DFT results

CuAl in C2/m, randomly placed Cu vacancies, 6.0 per 100 lattice sites, or 12% of the Cu sites by GGA-PBEsol -> shortest Cu–Cu distance 2.47 Å, shortest Cu–Al distance 2.34 Å, shortest Al–Al distance 2.67 Å